Calculated properties

HSE06 predicts that P on Si's site in 3C-SiC (F-43m) (remark: further charges may be stable) has a donor ionization energy (+/0) of 0.04 eV. Experimentally, SiC (phase not stated) has a defect level below the conduction band of 60 meV (for P, donor, hexagonal site).